Within optB86b-vdW on r2SCAN geometries, vacancy-mediated cobalt diffusion in RhAl intermetallic (Pm-3m) (on Rh's site, paired with a vacancy of Rh) is found to have a transition-state cobalt magnetic moment of 0 μB.

Vacancy-mediated cobalt diffusion in RhSi (rhodium silicide) (Pnma) (on Rh's site, paired with a vacancy of Rh, axes b < a < c) was studied in PBEsol on r2SCAN geometries, where its local magnetic moment on Co in the most stable configuration equals 0.23 μB.

The Co impurity on the (0001) surface of Ru (P6$_{3}$/mmc) (unreconstructed, with the B step (close-packed, with a triangular microfacet), on the vicinal (01-19) surface with terraces 10.5 Å wide on average, between A and B steps in turn, one Co per 8.1 Å of step, with Co in place of a top-layer Ru atom in the terrace's middle) was studied in PBEsol, where its magnetic moment on the Co atom equals 1.2 μB.

Within HSE06 on r2SCAN geometries, vacancy-mediated cobalt diffusion in IrO$_{2}$ (iridium oxide) (P4$_{2}$/mnm) (on Ir's site, paired with a vacancy of Ir) (remark: a hybrid on so coarse a k-mesh is unreliable in a metal) is found to have a local magnetic moment on Co in the most stable configuration of 3.13 μB.